Q: What does r2SCAN give for the fcc Cu(001) / 4 atomic planes of rock-salt TiN(001) / fcc Cu(001) junction (bottom-to-top order, 13:10:13 commensurate interface supercell (surface cells per layer), max. strain 2.4%, layer-to-layer twist of close-packed rows 15°, then 15°) (remark: an idealized interface)?
A: The net Bader charge per unit area of the lower Cu is -0.7 e/nm², the Q_Bader/A of the TiN is 1.4 e/nm² and the top Cu net Bader charge per unit interface area is -0.7 e/nm².

Task: estimate the r2SCAN result for the fcc Cu(111) / bcc Mo(110) junction (the lowest in energy of 3 small samples, listed from the bottom up, matched at 10:8 surface cells, strained by up to 0.9%, each crystal's close-packed rows turned from the last one's by 6°, with about 25% of the atoms exchanged at random between the two interfacial planes) (remark: the mixing is imposed, and needn't be stable).
Answer: net Bader charge per unit area of the lower Cu -3.5 e/nm² and top Mo net Bader charge per unit interface area 3.5 e/nm²

Q: What does r2SCAN give for the fcc Cu(111) / 4 atomic planes of CsCl-type NiAl(110) / fcc Cu(111) junction (written from the bottom layer up, lattice-matched with 16:8:16 surface cells, strains up to 3.3%, close-packed rows misoriented by 10° at the lower interface and 10° at the upper, upper lead in the same crystal orientation as the lower) (remark: an idealized interface)?
A: The net Bader charge per unit area of the lower Cu is -3.0 e/nm², the Q_Bader/A of the NiAl is 6.0 e/nm² and the top Cu net Bader charge per unit interface area is -3.0 e/nm².